Computed values

gas-phase reaction Sc(CH3O)Br2 + CH3OH → Sc(CH3O)2Br + HBr
functional: collision-limit rate theory on PBE0-D3(BJ)//ωB97X-D3(BJ)
remark: the same calculation in ωB97M-V missed its lab check on rates; no saddle was found, and the real rate may be far lower; the pair may be trapped as a complex
log10 of an upper bound on the rate constant in cm³ molecule⁻¹ s⁻¹ (100 °C, high-pressure limit): -14.6
log10 of an upper bound on the rate constant in cm³ molecule⁻¹ s⁻¹ (200 °C, high-pressure limit): -13.7
log10 of an upper bound on the rate constant in cm³ molecule⁻¹ s⁻¹ (300 °C, high-pressure limit): -13.0
log10 of an upper bound on the rate constant in cm³ molecule⁻¹ s⁻¹ (400 °C, high-pressure limit): -12.5

Ta(C2H5)F4 + Zn(C2H5)2 → Ta(C2H5)2F3 + Zn(C2H5)F (gas-phase ligand exchange)
functional: collision-limit rate theory on ωB97M-V//ωB97X-D3(BJ)
remark: not checked against measurements; no saddle was found, and the real rate may be far lower; one step's saddle wasn't found in DFT
log10 of an upper bound on the rate constant in cm³ molecule⁻¹ s⁻¹ (100 °C, high-pressure limit): -18.4
log10 of an upper bound on the rate constant in cm³ molecule⁻¹ s⁻¹ (200 °C, high-pressure limit): -16.5
log10 of an upper bound on the rate constant in cm³ molecule⁻¹ s⁻¹ (300 °C, high-pressure limit): -15.3
log10 of an upper bound on the rate constant in cm³ molecule⁻¹ s⁻¹ (400 °C, high-pressure limit): -14.4

gas-phase ligand exchange ScCp2Cl + SiH3N(CH3)2 → Sc(N(CH3)2)Cp2 + SiH3Cl
functional: collision-limit rate theory on PBE0-D3(BJ)//ωB97X-D3(BJ)
remark: not checked against measurements; no saddle was found, and the real rate may be far lower
log10 of an upper bound on the rate constant in cm³ molecule⁻¹ s⁻¹ (100 °C, high-pressure limit): -24.3
log10 of an upper bound on the rate constant in cm³ molecule⁻¹ s⁻¹ (200 °C, high-pressure limit): -21.5
log10 of an upper bound on the rate constant in cm³ molecule⁻¹ s⁻¹ (300 °C, high-pressure limit): -19.7
log10 of an upper bound on the rate constant in cm³ molecule⁻¹ s⁻¹ (400 °C, high-pressure limit): -18.4

gas-phase reaction MoH(O)2I + H2 → MoH2(O)2 + HI
functional: collision-limit rate theory on CCSD(T)//ωB97X-D3(BJ)
remark: the same calculation in ωB97M-V missed its lab check on rates; no saddle was found, and the real rate may be far lower
log10 of an upper bound on the rate constant in cm³ molecule⁻¹ s⁻¹ (100 °C, high-pressure limit): -29.0
log10 of an upper bound on the rate constant in cm³ molecule⁻¹ s⁻¹ (200 °C, high-pressure limit): -24.7
log10 of an upper bound on the rate constant in cm³ molecule⁻¹ s⁻¹ (300 °C, high-pressure limit): -21.9
log10 of an upper bound on the rate constant in cm³ molecule⁻¹ s⁻¹ (400 °C, high-pressure limit): -20.0

insertion channel of the gas-phase GeH2 + Al(CH3)2Cl reaction leading to Al(GeH2CH3)(CH3)Cl
functional: collision theory for hard spheres 5 Å across
remark: not checked against measurements; no saddle was found, and the real rate may be far lower; may be far slower at low pressure
log10 of an upper bound on the rate constant in cm³ molecule⁻¹ s⁻¹ (100 °C, high-pressure limit): -9.5
log10 of an upper bound on the rate constant in cm³ molecule⁻¹ s⁻¹ (200 °C, high-pressure limit): -9.4
log10 of an upper bound on the rate constant in cm³ molecule⁻¹ s⁻¹ (300 °C, high-pressure limit): -9.4
log10 of an upper bound on the rate constant in cm³ molecule⁻¹ s⁻¹ (400 °C, high-pressure limit): -9.3

gas-phase reaction Pt(NH2)Cl(CO)2 + NH3 → Pt(NH2)2(CO)2 + HCl
functional: collision-limit rate theory on CCSD(T)//ωB97X-D3(BJ)
remark: the same calculation in ωB97M-V missed its lab check on rates; no saddle was found, and the real rate may be far lower
log10 of an upper bound on the rate constant in cm³ molecule⁻¹ s⁻¹ (100 °C, high-pressure limit): -22.0
log10 of an upper bound on the rate constant in cm³ molecule⁻¹ s⁻¹ (200 °C, high-pressure limit): -19.3
log10 of an upper bound on the rate constant in cm³ molecule⁻¹ s⁻¹ (300 °C, high-pressure limit): -17.6
log10 of an upper bound on the rate constant in cm³ molecule⁻¹ s⁻¹ (400 °C, high-pressure limit): -16.4

gas-phase protolysis Cu(iPr-amd) + CH3CH(CH3)OH → Cu(CH3CH(CH3)O) + HiPr-amd, HiPr-amd: N,N'-diisopropylacetamidine, iPr-amd: N,N'-diisopropylacetamidinate
functional: collision-limit rate theory on r2SCAN-D4//ωB97X-D3(BJ)
remark: the same calculation in ωB97M-V missed its lab check on rates; no saddle was found, and the real rate may be far lower; the pair may be trapped as a complex
log10 of an upper bound on the rate constant in cm³ molecule⁻¹ s⁻¹ (100 °C, high-pressure limit): -15.3
log10 of an upper bound on the rate constant in cm³ molecule⁻¹ s⁻¹ (200 °C, high-pressure limit): -14.0
log10 of an upper bound on the rate constant in cm³ molecule⁻¹ s⁻¹ (300 °C, high-pressure limit): -13.1
log10 of an upper bound on the rate constant in cm³ molecule⁻¹ s⁻¹ (400 °C, high-pressure limit): -12.5

gas-phase ligand exchange Rh(hfac)(CO)2 + SiH3N(CH3)2 → Rh(N(CH3)2)(CO)2 + SiH3OC(CF3)(CHC(CF3)(O)), hfac: hexafluoroacetylacetonate
functional: collision-limit rate theory on PW6B95-D3(BJ)//ωB97X-D3(BJ)
remark: not checked against measurements; no saddle was found, and the real rate may be far lower
log10 of an upper bound on the rate constant in cm³ molecule⁻¹ s⁻¹ (100 °C, high-pressure limit): -28.4
log10 of an upper bound on the rate constant in cm³ molecule⁻¹ s⁻¹ (200 °C, high-pressure limit): -24.1
log10 of an upper bound on the rate constant in cm³ molecule⁻¹ s⁻¹ (300 °C, high-pressure limit): -21.4
log10 of an upper bound on the rate constant in cm³ molecule⁻¹ s⁻¹ (400 °C, high-pressure limit): -19.4

the gas-phase protolysis ScCp2Cl + HBr → ScCp2Br + HCl
functional: collision-limit rate theory on PBE0-D3(BJ)//ωB97X-D3(BJ)
remark: the same calculation in ωB97M-V missed its lab check on rates; no saddle was found, and the real rate may be far lower
log10 of an upper bound on the rate constant in cm³ molecule⁻¹ s⁻¹ (100 °C, high-pressure limit): -9.6
log10 of an upper bound on the rate constant in cm³ molecule⁻¹ s⁻¹ (200 °C, high-pressure limit): -9.6
log10 of an upper bound on the rate constant in cm³ molecule⁻¹ s⁻¹ (300 °C, high-pressure limit): -9.7
log10 of an upper bound on the rate constant in cm³ molecule⁻¹ s⁻¹ (400 °C, high-pressure limit): -9.7

the gas-phase ligand exchange WOF4 + AlI3 → WOF3I + AlFI2
functional: collision-limit rate theory on CCSD(T)//ωB97X-D3(BJ)
remark: not checked against measurements; no saddle was found, and the real rate may be far lower
log10 of an upper bound on the rate constant in cm³ molecule⁻¹ s⁻¹ (100 °C, high-pressure limit): -9.8
log10 of an upper bound on the rate constant in cm³ molecule⁻¹ s⁻¹ (200 °C, high-pressure limit): -9.7
log10 of an upper bound on the rate constant in cm³ molecule⁻¹ s⁻¹ (300 °C, high-pressure limit): -9.7
log10 of an upper bound on the rate constant in cm³ molecule⁻¹ s⁻¹ (400 °C, high-pressure limit): -9.7

gas-phase ligand exchange Sc(Me-amd)Cp2 + AlH3 → ScHCp2 + AlH2(Me-amd), Me-amd: N,N'-dimethylacetamidinate
functional: collision-limit rate theory on ωB97M-V//ωB97X-D3(BJ)
remark: not checked against measurements; no saddle was found, and the real rate may be far lower; one step's saddle wasn't found in DFT; the pair may be trapped as a complex
log10 of an upper bound on the rate constant in cm³ molecule⁻¹ s⁻¹ (100 °C, high-pressure limit): -9.5
log10 of an upper bound on the rate constant in cm³ molecule⁻¹ s⁻¹ (200 °C, high-pressure limit): -9.4
log10 of an upper bound on the rate constant in cm³ molecule⁻¹ s⁻¹ (300 °C, high-pressure limit): -9.3
log10 of an upper bound on the rate constant in cm³ molecule⁻¹ s⁻¹ (400 °C, high-pressure limit): -9.3

gas-phase proton-transfer ligand exchange between CoCl2 and (CH3)2NNH2 forming Co(CH3N(CH3)NH)Cl + HCl
functional: collision-limit rate theory on r2SCAN-D4//ωB97X-D3(BJ)
remark: the same calculation in ωB97M-V missed its lab check on rates; no saddle was found, and the real rate may be far lower; the pair may be trapped as a complex
log10 of an upper bound on the rate constant in cm³ molecule⁻¹ s⁻¹ (100 °C, high-pressure limit): -16.0
log10 of an upper bound on the rate constant in cm³ molecule⁻¹ s⁻¹ (200 °C, high-pressure limit): -14.5
log10 of an upper bound on the rate constant in cm³ molecule⁻¹ s⁻¹ (300 °C, high-pressure limit): -13.6
log10 of an upper bound on the rate constant in cm³ molecule⁻¹ s⁻¹ (400 °C, high-pressure limit): -12.9